{"formula": "AlGa5P3As3", "sg": "Cm, No. 8", "case": "+1% axial strain in the [100] direction", "xc": "GGA-PBEsol", "volume [Å³ per atom]": 21}
{"formula": "Al3CuNiPt", "sg": "P3m1, No. 156", "xc": "MACE-MPA-0 (machine-learned potential)", "formation energy [eV atom⁻¹]": -0.6}
{"formula": "YNaOS", "sg": "Pmm2, No. 25", "xc": "GGA-PBEsol", "formation energy [eV atom⁻¹]": -2.1}
{"formula": "SnBi2PbO6", "sg": "R32, No. 155", "case": "pressure: 6 GPa", "xc": "SevenNet-0 (machine-learned potential)", "volume [Å³ per atom]": 16}
{"formula": "TiZrLaLiO6", "sg": "P2/m, No. 10", "xc": "MACE-MPA-0 (machine-learned potential)", "lowest zone-center optical phonon frequency (negative if imaginary) [cm⁻¹]": -257.3}
{"formula": "SnTiBa2O6", "sg": "Pmm2, No. 25", "case": "+0.5% (010) biaxial strain", "xc": "GGA-PBEsol", "conduction-band effective mass [m0]": 0.37}
{"formula": "SnSiO4", "sg": "F-43m, No. 216", "case": "pressure: 5 GPa", "xc": "rigid-ion Morse (force field)", "volume [Å³ per atom]": 22}
{"formula": "RuCoPtNi", "sg": "Pmmm", "xc": "WC", "total magnetic moment per atom [Bohr magnetons per atom]": 0.6}
{"formula": "Pb2GeSiO8", "sg": "P-4m2", "case": "on the lattice of Sn2GeSiO8", "xc": "GGA-PBEsol", "mean nearest-neighbour distance [angstrom]": 1.687, "⟨dNN⟩ (Pb site, 4-fold coordination) [angstrom]": 1.945}
{"formula": "Zr2Ca3O7", "sg": "I4/mmm, No. 139", "xc": "GGA-PBE", "volume [Å³ per atom]": 14}
{"formula": "orthorhombic perovskite barium titanium oxide", "case": "+1.5% biaxial strain parallel to (010), zero out-of-plane strain", "xc": "GGA-PBEsol", "remark": "doubtful", "direction-averaged hole mass mh (harmonic mean) [m0]": 1.233}
{"formula": "Co2Ni2Cu", "sg": "R-3m", "case": "+3% biaxial strain in the (0001) plane, other dimensions held", "xc": "GGA-PBEsol", "mean nearest-neighbour distance [angstrom]": 2.463, "minimum first-shell distance around Ni [angstrom]": 2.447, "maximum first-shell bond length around nickel [angstrom]": 2.526}
{"formula": "ScSb3Se2Te4", "case": "sheet, +4.8% uniaxial strain in its plane, at right angles to a shortest lattice vector", "xc": "GGA-PBE", "unit cell dimension a [angstrom]": 4.137, "b lattice parameter [angstrom]": 7.706, "mean nearest-neighbour distance [angstrom]": 2.831, "geometric thickness (center to center of the outermost atoms) [angstrom]": 6.930, "minimum first-shell distance around Te [angstrom]": 2.866, "maximum first-shell bond length around tellurium [angstrom]": 3.274}
{"formula": "PbCdBr4", "case": "sheet, -0.5% biaxial strain in its plane", "xc": "GGA-PBE", "direction-averaged hole mass mh (harmonic mean) [m0]": 1.103, "strain energy [meV per atom]": 0.198, "avg. in-plane σ2D (tension > 0) [N/m]": -0.134}
{"formula": "Mg2AsI", "sg": "R3m, No. 160", "xc": "PBE+D3(BJ)", "D_calc [g/cm3]": 3.393, "mean nearest-neighbour distance [angstrom]": 2.602, "unit cell dimension a [angstrom]": 4.405, "unit-cell parameter c [angstrom]": 21.89, "⟨dNN⟩ (I site, 3-fold coordination) [angstrom]": 2.929}
{"formula": "Zn2Cd2SSeTe2", "sg": "Pmm2", "xc": "Stillinger-Weber (force field)", "volume [Å³ per atom]": 27}
{"formula": "Ga2In3P5", "sg": "I-4m2, No. 119", "case": "+2.4% axial strain in the [100] direction", "xc": "HSE03", "calculated bandgap energy [eV]": 1.2}
{"formula": "Zr3Mg2O8", "sg": "P63mc, No. 186", "xc": "GGA-PBE", "conduction-band effective mass [m0]": 1.98}
{"formula": "LuIn3O6", "sg": "Cm", "xc": "HSE06@PBE", "calculated minimum direct band gap [eV]": 3.134}
{"formula": "TiHfSr2O6", "sg": "Amm2, No. 38", "case": "input geometry with Cm symmetry", "xc": "r²SCAN", "remark": "doubtful", "minimum pair distance r_min around Ti sites [angstrom]": 1.856}
{"formula": "BP (boron monophosphide)", "sg": "P-6m2, No. 187", "xc": "r2SCAN+rVV10", "incompressibility [GPa]": 71, "observed": "BP (F-43m): bulk modulus 173 GPa"}
{"formula": "CoPd4PtSi3", "sg": "Pm, No. 6", "xc": "GGA-PBEsol", "DOS near EF (about ±0.2 eV) [states/eV per atom]": 0.461, "spin polarisation near the Fermi level [%]": -40.08, "max. atomic spin moment ms [Bohr magnetons]": 0.829}
{"formula": "TiS2 (titanium(IV) sulfide)", "case": "2D sheet", "xc": "LDA", "remark": "doubtful", "electron work function [eV]": 5.9}
{"formula": "Al2InScN4", "sg": "I-4, No. 82", "case": "+1.2% axial strain in the [001] direction", "xc": "HSE", "calculated minimum direct band gap [eV]": 3.990}